1. FeB-type HfSi [Pnma], at 7.5 GPa: r²SCAN (remark: without LO-TO splitting) highest optical phonon frequency at Γ 443 cm-1
2. RbKMgH4 [I4mm, No. 107], under 10 GPa pressure: r²SCAN (remark: without LO-TO splitting) highest optical phonon frequency at Γ 1531 cm-1
3. ScRhNiLi [F-43m]: PBEsol (remark: without LO-TO splitting) highest optical phonon frequency at Γ 422 cm-1
4. Au3AgZn4 [R-3m, No. 166]: PBEsol (remark: without LO-TO splitting) highest optical phonon frequency at Γ 164 cm-1